| Crystal | Space group | Theory | Magnetization M [μ_B/atom] |
|---|---|---|---|
| monoclinic Ti2SBr2 | No. 12 | r2SCAN | 0.00 |